First-principles data

The reaction B(C2H5)3(g) + NH2* → NH(B(C2H5)2)* + C2H6(g) (exchange with a surface group; the two bonds swap partners) at a surface Al atom on AlN(0001) otherwise covered with H (H on three top atoms in four, a neighbouring Al bears H, 1.00 nm² cell) was studied in r²SCAN+rVV10 (remark: the surface rearranged as it relaxed; charges from the smooth valence density), where its QTAIM charge on the reacting N atom at the transition state equals -1.83 e, its QTAIM charge on the reacting H atom at the transition state equals 0.31 e, its QTAIM charge on the reacting B atom at the transition state equals 1.99 e and its QTAIM charge on the reacting C atom at the transition state equals -0.36 e.
Within r²SCAN+rVV10, the reaction Co(CO)3(NO) → Co(CO)2(NO)* + CO (neutral ligand's displacement) on β-Si3N4(0001) with 6.0 surface NH2 and 6.0 surface NH species per square nanometre (1.50 nm² supercell) is found to have a q_Bader of the reacting N atom at the TS of -1.52 e, a q_Bader of the reacting Co atom at the TS of 0.83 e and a q_Bader of the reacting C atom at the TS of 1.07 e.